{"compound": "barium oxide", "space_group": "Cmcm, no. 63", "method": "r2SCAN, averaged at 300 K", "mean hole mass [mₑ]": 2.00}
{"compound": "Nb2Sn2O7", "space_group": "Fd-3m, no. 227", "method": "r2SCAN, averaged at 300 K", "mean hole mass [mₑ]": 4.59}
{"compound": "cadmium metaarsenate", "space_group": "P-31m, no. 162", "method": "a calculation of effective masses (r2SCAN on HSE06's structure, without spin-orbit coupling)", "mean hole mass [mₑ]": 2.21, "density-of-states mass of the electrons [mₑ]": 0.29, "electron mass in the lightest direction [mₑ]": 0.28, "electron mass in the heaviest direction [mₑ]": 0.33, "electrons' distance to the next band at their edge [eV]": 3.12, "density-of-states mass of the holes [mₑ]": 8.61}
{"compound": "NiHgBr4", "space_group": "R-3m, no. 166", "method": "r2SCAN+rVV10, averaged at 300 K", "mean hole mass [mₑ]": 1.86}
{"compound": "CuLaS2", "space_group": "P21/c, no. 14", "method": "r2SCAN, averaged at 300 K", "mean hole mass [mₑ]": 0.65}
{"compound": "Ca5P8", "space_group": "C2/m, no. 12", "method": "r2SCAN, averaged at 300 K", "mean hole mass [mₑ]": 0.76}
{"compound": "PbCa3S4", "space_group": "Pmmm, no. 47", "method": "a calculation of effective masses (r2SCAN on HSE06's structure, without spin-orbit coupling)", "mean hole mass [mₑ]": 0.39, "density-of-states mass of the electrons [mₑ]": 0.808, "electron mass in the lightest direction [mₑ]": 0.425, "electron mass in the heaviest direction [mₑ]": 0.791, "electrons' distance to the next band at their edge [eV]": 1.45, "density-of-states mass of the holes [mₑ]": 0.481}
{"compound": "GaSi3P", "space_group": "Pmn21, no. 31", "method": "r2SCAN, averaged at 300 K", "mean hole mass [mₑ]": 0.43}
{"compound": "barium titanium sulfide", "space_group": "P63mc, no. 186", "method": "r2SCAN+rVV10, averaged at 300 K", "mean hole mass [mₑ]": 0.72}
{"compound": "silver iodide", "space_group": "Pc, no. 7", "method": "r2SCAN+D4, averaged at 300 K", "mean hole mass [mₑ]": 0.73}
{"compound": "Si3AsP2Cl3", "space_group": "P31m, no. 157", "method": "r2SCAN, averaged at 300 K", "mean hole mass [mₑ]": 0.80}
{"compound": "chromium germanium telluride", "space_group": "R-3, no. 148", "method": "r2SCAN+rVV10, averaged at 300 K", "mean hole mass [mₑ]": 0.63}
{"compound": "orthorhombic lead bromide", "method": "r2SCAN+rVV10, averaged at 300 K", "mean hole mass [mₑ]": 1.85}
{"compound": "gold(I) iodide", "space_group": "Cmme, no. 67", "method": "r2SCAN, averaged at 300 K", "mean hole mass [mₑ]": 0.48}
{"compound": "Pb2SrS3", "space_group": "P-3m1, no. 164", "method": "r2SCAN, averaged at 300 K", "mean hole mass [mₑ]": 0.35}
{"compound": "Hf2N2IBr", "space_group": "Pmm2, no. 25", "method": "a calculation of effective masses (r2SCAN on HSE06+D3's structure, without spin-orbit coupling)", "mean hole mass [mₑ]": 0.51, "density-of-states mass of the electrons [mₑ]": 1.33, "electron mass in the lightest direction [mₑ]": 0.30, "electrons' distance to the next band at their edge [eV]": 1.26, "density-of-states mass of the holes [mₑ]": 1.43, "hole mass in the lightest direction [mₑ]": 0.18}
{"compound": "LiSi2As3", "space_group": "Cc", "method": "r2SCAN+D4, averaged at 300 K", "mean hole mass [mₑ]": 0.40}
{"compound": "RbAu3Se2", "space_group": "P-3m1", "method": "r2SCAN+rVV10, averaged at 300 K", "mean hole mass [mₑ]": 0.48}
{"compound": "Be2P2Se6", "space_group": "R-3, no. 148", "method": "r2SCAN+rVV10, averaged at 300 K", "mean hole mass [mₑ]": 0.58}
{"compound": "Ta3Pb2CsO10", "space_group": "Amm2, no. 38", "method": "r2SCAN, averaged at 300 K", "mean hole mass [mₑ]": 0.89}
{"compound": "HgSi2O4", "space_group": "Imma, no. 74", "method": "r2SCAN, averaged at 300 K", "mean hole mass [mₑ]": 1.77}
{"compound": "cadmium orthogermanate", "space_group": "I4/mmm, no. 139", "experiment": "Cd2GeO4 (amorphous): electron mass = 0.33 m_e", "method": "a calculation of effective masses (r2SCAN on HSE06's structure, without spin-orbit coupling)", "mean hole mass [mₑ]": 3.04, "density-of-states mass of the electrons [mₑ]": 0.20, "electron mass in the lightest direction [mₑ]": 0.20, "electron mass in the heaviest direction [mₑ]": 0.21, "electrons' distance to the next band at their edge [eV]": 3.18, "density-of-states mass of the holes [mₑ]": 14.52}
{"compound": "α-VBiPbO5", "method": "r2SCAN, averaged at 300 K", "mean hole mass [mₑ]": 2.27}
{"compound": "PtGeSe", "space_group": "Pca21", "method": "r2SCAN, averaged at 300 K", "mean hole mass [mₑ]": 0.34}